Relaxed structures from a DFT study of interstitial O near the interface of SiO2 on Si(001) under 1.5% biaxial compression

They can include metastable forms and reference structures, such as a clean host or a free molecule. Learned potentials proposed many of the starting structures, and made any amorphous part.

A periodic cell (H6O70Si133), relaxed in r2SCAN:
209
Lattice="10.7253 0 0 0 10.7253 0 0.5164 0.1638 30.357" pbc="T T T"
O 2.784 8.064 0.132
O 8.2 2.663 0.236
Si 4.372 4.028 0.617
Si 1.634 6.985 0.601
Si 3.896 9.182 0.605
Si 1.269 1.31 0.723
Si 7.153 1.519 0.788
Si 9.309 3.728 0.822
Si 7.339 7.251 0.773
Si 9.007 8.952 0.768
Si 2.786 5.305 1.837
Si 2.803 0.045 1.96
Si 8.215 5.435 1.988
Si 0.109 8.083 1.991
Si 5.498 8.085 1.957
Si 5.609 2.721 2.079
Si 8.193 10.671 2.133
Si 0.044 2.592 2.208
Si 4.162 6.642 3.273
Si 4.175 1.358 3.354
Si 1.487 4.027 3.352
Si 6.903 4.093 3.43
Si 9.587 6.687 3.409
Si 1.46 9.429 3.365
Si 6.745 9.409 3.445
Si 9.499 1.241 3.56
Si 2.829 2.69 4.733
Si 2.824 8.018 4.664
Si 8.169 8.035 4.735
Si 5.458 0.033 4.809
Si 8.178 2.687 4.81
Si 0.18 5.349 4.781
Si 5.487 5.38 4.755
Si 0.168 10.677 4.86
Si 4.167 4.019 6.128
Si 9.554 4.005 6.149
Si 1.518 6.707 6.125
Si 6.841 6.707 6.136
Si 4.123 9.355 6.11
Si 1.501 1.353 6.151
Si 6.825 1.358 6.172
Si 9.505 9.341 6.165
Si 0.152 2.674 7.534
Si 5.493 2.693 7.53
Si 8.189 5.342 7.493
Si 2.842 5.361 7.514
Si 0.145 8.01 7.509
Si 5.49 8.05 7.5
Si 2.809 10.701 7.503
Si 8.183 10.722 7.522
Si 4.147 1.326 8.863
Si 9.531 1.332 8.907
Si 1.496 4.018 8.893
Si 6.865 4.012 8.895
Si 4.183 6.697 8.903
Si 9.539 6.659 8.873
Si 1.468 9.366 8.886
Si 6.823 9.388 8.886
Si 8.172 8 10.203
Si 5.484 10.751 10.247
Si 2.826 2.654 10.251
Si 8.194 2.674 10.29
Si 10.883 5.346 10.27
Si 5.537 5.351 10.269
Si 2.819 8.037 10.264
Si 10.866 10.701 10.271
Si 1.5 1.308 11.643
Si 4.181 3.995 11.608
Si 9.475 9.339 11.575
Si 4.16 9.401 11.624
Si 6.795 1.357 11.651
Si 9.569 4.005 11.658
Si 1.492 6.692 11.657
Si 6.897 6.671 11.653
Si 5.543 8.079 12.946
Si 8.086 10.628 12.926
Si 10.901 2.64 13.012
Si 2.862 5.317 12.988
Si 10.801 8.024 12.969
Si 5.483 2.719 13.066
Si 8.259 5.35 13.058
Si 2.869 10.73 13.058
Si 9.444 1.23 14.197
Si 4.267 6.681 14.313
Si 1.354 9.396 14.333
Si 1.583 3.945 14.375
Si 6.864 4.066 14.431
Si 6.821 9.329 14.444
Si 4.208 1.328 14.488
Si 9.577 6.707 14.476
Si 2.94 8.179 15.432
Si 8.153 2.53 15.606
Si 0.296 5.338 15.693
Si 10.778 10.789 15.708
Si 5.769 5.665 15.795
Si 3.075 2.834 15.861
Si 8.216 8.054 15.851
Si 5.501 10.669 15.867
O 0.852 1.273 16.387
Si 9.779 3.681 16.739
Si 4.236 4.495 16.956
Si 3.865 9.437 17.098
Si 9.378 9.594 17.129
Si 7.169 1.069 17.162
O 2.531 2.48 17.382
O 3.084 5.547 17.479
Si 6.845 7.005 17.474
Si 0.864 2.5 17.651
H 2.871 10.388 17.666
O 8.259 10.677 17.678
H 9.086 4.424 17.79
Si 1.472 5.46 17.756
O 5.034 3.924 18.248
O 10.017 8.789 18.406
O 6.69 1.895 18.482
O 1.071 4.086 18.499
O 1.132 6.837 18.554
Si 5.253 8.362 18.615
O 11.036 1.52 18.843
Si 6.216 3.301 19.13
O 9.424 6.306 19.246
Si 10.538 7.479 19.223
O 7.461 4.329 19.287
Si 7.86 5.902 19.405
O 5.798 9.676 19.46
O 4.653 7.339 19.756
Si 10.648 1.309 20.376
O 5.615 3.063 20.59
O 9.045 1.149 20.672
O 10.941 7.977 20.703
O 0.615 10.641 20.869
O 4.432 0.767 20.993
O 7.558 6.308 20.96
Si 5.448 10.243 20.952
O 0.414 2.578 21.21
O 3.048 2.951 21.308
Si 4.416 7.499 21.362
Si 4.507 2.312 21.48
Si 10.74 9.318 21.577
O 6.813 10.734 21.635
O 2.895 7.106 21.708
Si 8.387 0.214 21.825
O 4.742 9.033 21.763
O 9.136 9.505 21.776
O 1.365 4.908 21.856
Si 1.609 3.296 21.984
O 5.364 6.536 22.234
Si 6.88 6.017 22.405
Si 2.207 6.009 22.671
O 6.892 4.447 22.821
O 5.057 2.481 23.002
O 0.742 9.148 23.001
O 8.628 0.858 23.285
O 3.364 5.174 23.438
O 1.5 2.735 23.492
O 7.57 6.855 23.608
Si 6.1 3.427 23.81
O 1.334 6.726 23.814
H 2.012 3.138 24.2
Si 0.625 8.112 24.227
O 9.816 7.779 24.524
O 7.105 2.49 24.649
Si 7.983 1.139 24.731
O 5.302 4.315 24.907
Si 8.433 7.112 24.949
Si 3.866 5.036 24.955
O 7.059 10.603 25.192
O 1.298 8.756 25.523
O 2.749 4.082 25.651
O 8.654 5.702 25.731
O 3.973 6.475 25.656
O 9.196 1.37 25.773
O 7.744 8.154 25.981
O 5.26 8.766 26.077
Si 6.749 9.4 26.231
H 2.851 10.577 26.326
O 0.731 2.624 26.506
Si 4.396 7.572 26.764
Si 2.08 9.413 26.768
Si 9.952 2.182 26.937
Si 2.017 3.479 26.955
Si 8.826 5.134 27.236
O 9.138 3.545 27.26
O 3.073 8.267 27.373
O 3.062 2.504 27.702
O 5.174 4.114 27.727
O 6.894 10.002 27.736
O 1.654 4.716 27.921
O 5.236 6.787 27.912
O 1.013 9.866 27.889
O 5.372 1.416 28.017
O 10.044 5.949 27.957
O 7.467 5.377 28.063
O 10.065 1.188 28.214
Si 4.525 2.75 28.333
Si 5.903 5.402 28.415
Si 6.104 0.197 28.802
Si 0.571 5.454 28.861
Si 10.786 10.644 28.922
O 9.721 9.592 29.549
O 1.328 6.657 29.621
O 5.019 10.013 29.593
H 7.586 7.179 29.696
O 7.126 0.864 29.847
O 4.42 3.005 29.93
O 10.733 4.379 29.919
O 5.707 5.273 30.029
H 2.312 2.453 30.128
O 0.897 0.407 30.212

A periodic cell (H6O70Si133, charge -1, net moment 1 μB), relaxed in HSE06:
209
Lattice="10.7253 0 0 0 10.7253 0 0.5164 0.1638 30.357" pbc="T T T"
O 2.788 8.06 0.161
O 8.194 2.668 0.265
Si 4.373 4.041 0.632
Si 1.64 6.982 0.628
Si 3.898 9.178 0.637
Si 1.274 1.299 0.734
Si 7.151 1.521 0.81
Si 7.35 7.257 0.81
Si 9.018 8.961 0.794
Si 9.304 3.729 0.851
Si 2.795 5.312 1.863
Si 2.798 0.039 1.983
Si 8.216 5.436 2.019
Si 0.112 8.082 2.012
Si 5.503 8.086 1.984
Si 5.603 2.724 2.092
Si 0.046 2.583 2.217
Si 8.192 10.676 2.154
Si 4.167 6.647 3.297
Si 4.171 1.36 3.369
Si 1.488 4.024 3.364
Si 6.897 4.094 3.447
Si 9.589 6.689 3.431
Si 1.459 9.429 3.387
Si 6.747 9.414 3.465
Si 9.5 1.244 3.577
Si 2.828 2.692 4.747
Si 2.826 8.022 4.68
Si 5.456 0.039 4.823
Si 8.178 2.691 4.821
Si 0.185 5.349 4.793
Si 5.488 5.383 4.775
Si 8.17 8.039 4.75
Si 0.167 10.681 4.876
Si 4.164 4.025 6.14
Si 1.52 6.713 6.133
Si 4.123 9.361 6.124
Si 1.5 1.357 6.165
Si 6.824 1.364 6.182
Si 9.553 4.01 6.158
Si 6.841 6.713 6.151
Si 9.504 9.346 6.177
Si 0.151 2.681 7.542
Si 5.492 2.7 7.535
Si 8.191 5.347 7.501
Si 2.843 5.372 7.521
Si 0.146 8.014 7.515
Si 5.49 8.056 7.512
Si 2.809 10.705 7.514
Si 8.181 10.729 7.527
Si 4.147 1.335 8.865
Si 9.528 1.337 8.911
Si 1.492 4.035 8.892
Si 6.862 4.019 8.899
Si 4.181 6.704 8.913
Si 9.54 6.667 8.877
Si 1.466 9.369 8.893
Si 6.824 9.397 8.892
Si 2.824 2.673 10.238
Si 8.173 8.006 10.205
Si 5.481 10.758 10.249
Si 8.189 2.679 10.29
Si 5.54 5.36 10.274
Si 10.883 5.361 10.275
Si 2.815 8.043 10.273
Si 10.864 10.708 10.271
Si 1.506 1.328 11.621
Si 4.177 4.003 11.604
Si 9.479 9.341 11.577
Si 4.156 9.415 11.622
Si 6.793 1.363 11.651
Si 9.559 4.017 11.65
Si 1.488 6.7 11.67
Si 6.892 6.689 11.656
Si 5.514 8.069 12.946
Si 8.081 10.626 12.92
Si 10.895 2.647 12.986
Si 2.875 5.329 12.992
Si 10.813 8.052 12.984
Si 2.847 10.746 13.034
Si 5.476 2.723 13.062
Si 8.253 5.362 13.053
Si 9.448 1.235 14.174
Si 1.576 3.946 14.347
Si 4.22 6.736 14.324
Si 1.415 9.409 14.322
Si 6.848 4.082 14.418
Si 6.803 9.329 14.427
Si 4.203 1.318 14.47
Si 9.583 6.711 14.464
Si 8.143 2.533 15.567
Si 2.742 8.005 15.571
Si 0.29 5.326 15.677
Si 10.783 10.77 15.666
Si 3.054 2.827 15.829
Si 5.728 5.674 15.771
Si 8.191 8.037 15.824
Si 5.478 10.647 15.864
O 0.832 1.228 16.408
Si 9.771 3.665 16.697
Si 4.222 4.473 16.933
Si 3.845 9.389 17.047
Si 7.164 1.054 17.112
Si 9.368 9.578 17.072
O 2.499 2.487 17.345
O 3.075 5.493 17.512
Si 6.819 6.998 17.451
Si 0.836 2.489 17.626
O 8.256 10.664 17.625
Si 1.46 5.424 17.743
H 2.913 10.356 17.688
H 9.082 4.395 17.764
O 5.039 3.877 18.202
O 6.714 1.88 18.448
O 10.012 8.771 18.351
O 1.037 4.064 18.493
O 1.11 6.801 18.541
Si 5.228 8.362 18.586
O 11.016 1.534 18.849
Si 6.223 3.277 19.086
O 9.399 6.311 19.228
Si 10.523 7.47 19.178
O 7.45 4.32 19.264
Si 7.84 5.895 19.369
O 5.786 9.665 19.449
O 4.665 7.337 19.755
Si 10.644 1.314 20.373
O 5.619 3.041 20.551
O 9.046 1.161 20.697
O 10.924 7.982 20.657
O 7.549 6.284 20.939
Si 5.443 10.234 20.929
O 0.603 10.639 20.857
O 4.429 0.759 20.986
O 0.427 2.559 21.232
O 3.061 2.951 21.31
Si 4.428 7.502 21.351
Si 4.518 2.304 21.452
Si 10.726 9.311 21.539
O 6.808 10.724 21.618
O 2.913 7.09 21.705
Si 8.378 0.204 21.817
O 4.731 9.039 21.756
O 9.127 9.499 21.757
O 1.375 4.892 21.883
Si 1.625 3.281 21.988
O 5.386 6.569 22.249
Si 6.893 6.024 22.39
Si 2.22 6.005 22.67
O 6.88 4.462 22.83
O 5.075 2.475 22.973
O 0.722 9.13 22.967
O 8.608 0.818 23.294
O 3.373 5.181 23.448
O 1.534 2.717 23.498
O 7.617 6.845 23.591
Si 6.096 3.422 23.794
O 1.347 6.732 23.807
H 2.025 3.144 24.201
Si 0.637 8.118 24.208
O 7.111 2.494 24.63
O 9.844 7.778 24.563
Si 7.978 1.142 24.729
O 5.284 4.273 24.91
Si 8.446 7.12 24.946
Si 3.87 5.03 24.959
O 7.045 10.629 25.23
O 1.335 8.792 25.478
O 2.735 4.109 25.665
O 4.01 6.464 25.659
O 9.196 1.389 25.762
O 8.655 5.723 25.754
O 7.74 8.174 25.956
O 5.262 8.767 26.101
Si 6.745 9.409 26.245
H 2.865 10.582 26.371
O 0.737 2.624 26.517
Si 4.402 7.563 26.77
Si 2.081 9.407 26.76
Si 9.955 2.184 26.932
Si 2.018 3.486 26.964
Si 8.834 5.14 27.249
O 9.15 3.552 27.26
O 3.063 8.247 27.356
O 3.076 2.52 27.7
O 5.202 4.106 27.743
O 6.882 9.998 27.756
O 1.644 4.702 27.948
O 5.236 6.778 27.921
O 0.989 9.835 27.869
O 10.051 5.947 27.976
O 5.362 1.412 28.055
O 7.477 5.381 28.079
O 10.067 1.172 28.195
Si 4.53 2.757 28.35
Si 5.914 5.401 28.43
Si 6.103 0.194 28.831
Si 0.57 5.449 28.888
Si 10.792 10.635 28.914
O 1.34 6.641 29.649
O 9.735 9.601 29.574
O 5.029 10.011 29.631
H 7.601 7.174 29.734
O 7.129 0.868 29.865
O 4.405 3.032 29.939
O 10.721 4.388 29.947
O 5.713 5.276 30.039
O 0.932 0.415 30.174
H 2.344 2.451 30.166

A periodic cell (H12O139Si266, charge -1, net moment 1 μB), relaxed in HSE06:
417
Lattice="10.7253 10.7253 0 -10.7253 10.7253 0 0.5164 0.1638 30.357" pbc="T T T"
O -7.942 8.063 0.157
O 2.781 8.059 0.165
O -2.531 2.664 0.259
O -2.53 13.389 0.264
Si 1.634 6.979 0.627
Si -6.83 9.178 0.632
Si 3.896 9.172 0.638
Si -6.351 14.764 0.633
Si 4.36 14.763 0.62
Si 1.636 17.707 0.619
Si 1.275 1.29 0.721
Si 1.267 12.014 0.74
Si -1.42 3.725 0.842
Si -3.388 7.245 0.811
Si -1.719 8.952 0.793
Si -3.575 12.24 0.8
Si 7.149 12.244 0.804
Si -1.42 14.453 0.845
Si -3.381 17.979 0.807
Si -1.711 19.69 0.785
Si 2.792 5.311 1.866
Si 2.792 16.041 1.862
Si -2.515 5.427 2.02
Si -5.229 8.085 1.985
Si 0.101 8.078 2.014
Si 5.5 8.081 1.988
Si -7.93 10.763 1.983
Si 2.797 10.759 1.988
Si -2.514 16.158 2.017
Si 0.104 18.807 2.005
Si -5.124 13.44 2.09
Si 5.594 13.444 2.082
Si 0.046 2.575 2.208
Si -2.534 10.672 2.152
Si 8.19 10.675 2.153
Si 0.053 13.317 2.217
Si -6.565 6.649 3.296
Si 4.161 6.646 3.299
Si 1.481 4.018 3.359
Si -3.842 4.09 3.442
Si -1.144 6.683 3.43
Si -9.275 9.428 3.379
Si 1.45 9.427 3.385
Si -6.559 12.084 3.368
Si 4.168 12.085 3.367
Si -3.838 14.818 3.442
Si 1.486 14.757 3.364
Si -1.141 17.414 3.425
Si -3.984 9.415 3.462
Si 6.743 9.415 3.463
Si -1.225 11.974 3.568
Si 9.496 11.973 3.575
Si -7.908 8.025 4.682
Si 2.819 8.022 4.686
Si 2.823 13.419 4.748
Si -2.556 2.692 4.823
Si 0.176 5.342 4.794
Si -5.245 5.385 4.774
Si -2.562 8.038 4.751
Si -5.275 10.764 4.823
Si 5.452 10.766 4.823
Si -7.904 13.416 4.751
Si -2.552 13.418 4.816
Si -5.243 16.107 4.776
Si 0.179 16.078 4.793
Si -2.559 18.765 4.751
Si -10.564 10.677 4.872
Si 0.16 10.682 4.874
Si 1.51 6.708 6.131
Si -6.61 9.364 6.124
Si 4.119 9.366 6.125
Si -6.568 14.752 6.142
Si 4.156 14.754 6.139
Si -3.89 17.439 6.149
Si 1.511 17.442 6.132
Si -1.179 4.007 6.166
Si -3.893 6.714 6.15
Si -1.229 9.348 6.175
Si -9.233 12.074 6.163
Si -3.909 12.093 6.176
Si 1.493 12.084 6.162
Si 6.817 12.091 6.184
Si -1.178 14.738 6.154
Si -1.227 20.073 6.177
Si 0.143 2.667 7.548
Si -2.545 5.352 7.508
Si 2.83 5.37 7.526
Si 0.137 8.015 7.514
Si -5.246 8.058 7.515
Si 5.485 8.059 7.515
Si -7.922 10.707 7.522
Si -2.555 10.732 7.527
Si 2.803 10.712 7.517
Si 8.173 10.729 7.532
Si -5.238 13.426 7.537
Si 0.145 13.41 7.542
Si 5.484 13.429 7.538
Si -2.538 16.075 7.503
Si 2.834 16.103 7.523
Si 0.139 18.742 7.519
Si 1.493 4.014 8.893
Si -1.194 6.673 8.881
Si 4.168 6.711 8.91
Si -3.914 9.403 8.891
Si 1.458 9.373 8.888
Si 6.817 9.4 8.898
Si -6.579 12.063 8.871
Si -1.207 12.067 8.906
Si 4.138 12.071 8.87
Si 9.514 12.058 8.924
Si -3.869 14.749 8.898
Si 1.481 14.768 8.893
Si 6.847 14.75 8.904
Si -1.194 17.398 8.881
Si 4.169 17.434 8.917
Si 1.456 20.098 8.898
Si -2.562 8.022 10.209
Si 2.816 13.415 10.247
Si -2.556 18.737 10.218
Si 0.142 5.333 10.258
Si 2.802 8.048 10.277
Si 0.13 10.714 10.266
Si -5.249 10.763 10.263
Si 5.469 10.763 10.253
Si -7.892 13.394 10.263
Si -2.54 13.41 10.294
Si 8.164 13.405 10.3
Si -5.2 16.088 10.269
Si 0.152 16.094 10.284
Si 5.524 16.093 10.287
Si 2.807 18.775 10.283
Si 0.13 21.429 10.287
Si 1.489 6.652 11.635
Si 9.473 9.339 11.603
Si -6.584 9.426 11.631
Si -1.248 9.354 11.58
Si 4.136 9.433 11.626
Si -9.225 12.05 11.632
Si 1.491 12.065 11.613
Si -6.526 14.728 11.627
Si 4.156 14.748 11.628
Si -3.863 17.424 11.646
Si -1.188 4.013 11.653
Si -3.841 6.702 11.654
Si -3.926 12.094 11.66
Si 6.763 12.098 11.666
Si -1.177 14.754 11.657
Si 1.477 17.435 11.682
Si 0.06 7.972 12.922
Si -5.207 8.091 12.948
Si 5.486 8.076 12.947
Si 8.065 10.641 12.927
Si -2.622 10.658 12.947
Si 0.156 2.646 12.988
Si 2.874 5.318 13.003
Si 2.816 10.767 13.038
Si 0.175 13.391 12.993
Si -2.509 16.094 13.042
Si 2.869 16.093 13.029
Si 0.084 18.768 13.022
Si -2.5 5.361 13.054
Si -7.897 10.744 13.058
Si -5.214 13.454 13.099
Si 5.432 13.453 13.091
Si 1.428 9.289 14.208
Si -1.256 12.004 14.214
Si 9.43 11.977 14.181
Si 4.214 6.731 14.332
Si 4.222 17.518 14.346
Si 1.562 3.939 14.353
Si -3.909 9.348 14.423
Si 6.759 9.36 14.412
Si 1.548 14.711 14.379
Si 6.808 14.827 14.422
Si 1.394 20.146 14.361
Si -1.155 6.687 14.465
Si -6.522 12.058 14.467
Si 4.119 12.088 14.518
Si -3.835 14.816 14.476
Si -1.213 17.438 14.464
Si 0.032 10.566 15.519
Si 2.714 7.969 15.587
Si 8.126 13.295 15.555
Si 0.282 5.315 15.697
Si 10.758 10.797 15.69
Si -2.471 13.33 15.693
Si 0.21 16.056 15.719
Si 2.783 18.813 15.652
Si -5.037 5.678 15.804
Si 5.73 5.686 15.79
Si -2.566 8.008 15.82
Si 8.156 8.094 15.818
Si -7.681 13.553 15.829
Si -5.189 10.711 15.854
Si 5.415 10.664 15.851
Si 3 13.628 15.924
O 1.068 11.583 16.277
O 0.865 1.246 16.384
Si -0.964 3.657 16.726
Si 4.225 4.464 16.935
Si -0.767 14.336 16.917
Si 4.157 15.285 17.029
Si 1.761 17.23 17.018
Si 3.818 9.371 17.052
Si -6.796 9.507 17.073
Si -1.37 9.524 17.056
Si 9.283 9.665 17.093
Si -3.508 11.8 17.139
Si 7.076 11.845 17.065
O 2.512 2.497 17.356
Si 6.818 7.035 17.447
Si 0.804 12.704 17.415
O 2.323 13.284 17.437
O 3.085 5.473 17.543
Si -3.923 6.999 17.468
Si 0.847 2.485 17.631
O -2.42 10.664 17.616
O 8.166 10.751 17.61
O 2.959 16.268 17.566
H 2.904 10.313 17.749
H -7.731 10.472 17.713
H -1.638 4.374 17.811
Si 1.468 5.409 17.761
O -5.668 14.54 18.169
O -0.686 8.758 18.334
H -1.178 14.724 18.274
O 1.082 17.892 18.336
O 6.578 12.695 18.363
O 4.916 14.733 18.352
O -0.913 19.614 18.437
O 1.032 4.05 18.503
O -3.953 12.593 18.495
O 1.116 6.78 18.563
Si -5.464 8.408 18.602
Si 5.22 8.366 18.584
O 0.254 11.954 18.739
O 0.307 1.506 18.835
Si -4.463 14.016 19.069
Si 6.162 14.059 19.108
O -3.235 15.077 19.141
O -1.269 17.041 19.122
Si -0.251 18.306 19.125
Si -0.19 7.466 19.19
O -3.311 4.347 19.255
O -1.334 6.327 19.252
Si -2.839 16.647 19.324
Si -2.894 5.913 19.388
O 5.763 9.68 19.434
O -4.849 9.674 19.475
O 4.672 7.336 19.751
O -6.085 7.397 19.751
Si -0.04 11.972 20.321
Si -0.053 1.309 20.368
O 5.658 13.735 20.589
O -5.039 13.842 20.553
O 0.171 18.708 20.63
O 0.231 8.001 20.654
O -1.617 11.885 20.72
O 9.074 11.906 20.699
Si 5.449 10.235 20.926
Si -5.224 10.262 20.942
O -10.108 10.629 20.853
O 0.671 10.651 20.936
O -6.21 11.533 20.95
O 0.541 13.352 20.882
O -3.089 16.973 20.913
O -3.189 6.289 20.958
O 4.416 11.471 21.004
O 0.487 2.554 21.206
O 3.118 2.979 21.277
O 3.103 13.697 21.307
Si 4.466 7.491 21.352
Si -6.307 7.551 21.353
Si -6.145 13.075 21.435
Si 4.538 13.012 21.477
Si -0.003 20.034 21.534
Si 0.051 9.302 21.579
O 6.819 10.751 21.579
O 2.955 7.084 21.727
O -3.864 10.736 21.65
O 1.4 15.654 21.746
O 2.9 17.879 21.713
O 4.777 9.025 21.763
O -5.972 9.082 21.759
O -1.546 9.505 21.781
O 9.128 9.519 21.762
Si 8.385 10.954 21.812
Si 1.62 14.042 21.846
O 1.414 4.886 21.895
Si -2.295 10.934 21.851
Si 1.68 3.276 21.971
O 5.452 6.55 22.207
O -5.367 6.586 22.232
Si -3.866 6.029 22.402
Si -3.764 16.742 22.369
Si 2.201 16.746 22.619
Si 2.265 5.992 22.688
O -3.886 4.466 22.835
O -3.778 15.188 22.837
O 0.77 9.095 22.998
O -5.605 13.229 22.96
O 5.073 13.171 23.001
O 0.718 19.836 22.957
O -2.062 11.553 23.319
O 8.586 11.573 23.288
O 1.338 13.457 23.323
O 3.429 5.169 23.449
O 3.332 15.905 23.409
O 1.609 2.682 23.469
O -3.165 6.846 23.614
O -3.043 17.58 23.557
O 1.275 17.417 23.749
O 1.4 6.708 23.839
Si 6.076 14.147 23.814
Si -4.584 14.161 23.8
H 1.793 13.827 24.083
H 2.083 3.109 24.184
Si 0.643 8.071 24.23
Si 0.641 18.828 24.202
O -0.887 7.705 24.488
O -3.587 13.215 24.633
O -0.87 18.54 24.626
Si -2.735 11.856 24.745
Si 7.968 11.88 24.734
O 7.102 13.237 24.655
Si -2.288 7.104 24.944
O -5.394 15.011 24.916
O 5.234 14.999 24.903
Si 3.814 15.748 24.928
Si -2.269 17.852 24.948
Si 3.906 5.023 24.968
O -3.683 10.616 25.206
O 7.04 10.635 25.226
O 1.411 19.476 25.442
O 1.258 8.743 25.54
O 2.672 14.818 25.61
O 3.949 17.179 25.643
O 2.768 4.095 25.66
O 4.026 6.461 25.665
O -2.072 16.449 25.749
O -2.088 5.71 25.755
O -1.542 12.082 25.806
O 9.198 12.117 25.754
O 7.707 8.165 25.939
O -2.939 8.189 25.957
O -5.441 8.721 26.054
O 5.243 8.782 26.108
Si -3.975 9.396 26.229
Si 6.732 9.414 26.241
H 2.833 10.547 26.325
H -7.866 10.589 26.364
O 0.743 2.63 26.493
O 0.724 13.326 26.503
Si -6.324 7.543 26.743
Si -8.628 9.397 26.745
Si 4.401 7.565 26.778
Si 2.06 9.387 26.776
Si -0.76 2.182 26.922
Si 2.001 14.203 26.937
Si 2.024 3.486 26.953
Si -0.777 12.9 26.955
Si -1.894 15.865 27.246
O -1.566 3.546 27.261
Si -1.89 5.132 27.251
O -1.575 14.276 27.261
O 3.054 8.234 27.362
O -7.631 8.26 27.359
O -3.866 9.995 27.737
O -7.656 13.242 27.705
O 3.076 13.249 27.663
O -5.536 14.839 27.744
O 5.216 14.811 27.731
O 6.881 9.998 27.752
O 0.976 20.531 27.834
O 1.642 4.706 27.93
O -5.484 6.752 27.883
O 5.238 6.786 27.93
O 1.011 9.852 27.908
O 1.629 15.417 27.924
O -0.672 5.948 27.966
O -0.678 16.674 27.972
O -3.242 5.368 28.09
O -5.365 12.144 28.052
O 5.344 12.124 28.06
O -3.253 16.104 28.073
O -0.65 11.907 28.23
O 10.088 11.892 28.179
Si 4.519 13.477 28.338
Si -6.201 13.486 28.35
Si -4.815 16.129 28.432
Si 5.916 16.11 28.418
Si -4.628 10.92 28.821
Si 6.099 10.912 28.83
Si 0.572 5.448 28.878
Si 0.058 10.63 28.941
Si 10.805 10.621 28.893
Si 0.569 16.17 28.876
O 1.343 6.636 29.644
O -1.007 9.583 29.569
O 9.74 9.602 29.567
O -5.699 10.016 29.629
O 5.031 9.999 29.632
O 1.351 17.357 29.634
H -3.142 7.165 29.737
H -3.137 17.898 29.733
O -0.007 4.388 29.937
O -3.593 11.59 29.851
O 7.125 11.592 29.86
O -6.325 13.759 29.939
O 4.372 13.765 29.924
O -0.007 15.114 29.94
O -5.009 15.998 30.042
O 5.699 15.998 30.027
O -9.763 11.122 30.144
H 2.322 13.129 30.127
H 2.341 2.456 30.167
O 0.887 11.114 30.235
